1. bare NiSi(010), in the setting Pnma, whose b is the shortest axis, surface Si atom (bonded to 4 Ni and Si, and to O of the adsorbate; level with the adsorbate-free surface's top heavy atom) beside intact adsorbed H2O, coverage 0.89 per nm²: r²SCAN+rVV10 (remark: the thin slab distorts; the surface is metastable, as it has a lower form) Si-Ni bond length (min) 2.23 Å, longest Si–Ni bond length 2.41 Å, length of the Si–Si bond 2.44 Å, Si(surface)-O(adsorbate) bond distance 1.90 Å